Computed values

crystal & case & method & remark & core-level Al 2p3/2 binding energy (from the vacuum level of the adsorbate-free surface, calibrated to one measured line) [eV] \\
\hline
hydroxylated α-Al2O3(0001) surface with 15.3 bridging OH groups per nm² & Al atom (in C4H10AlO; bonded to O and C, and to 3 O of the surface) of the adsorbed product of the step O-H* + AlMe2(OiPr) → O-AlMe(OiPr)* + CH4, adsorption density 0.73 nm⁻² & r²SCAN ΔSCF on r²SCAN+rVV10 geometries & its lab check passed, but had no case like this; its calibration, in a metal, may not carry over; the product may have lower forms & 77.53 \\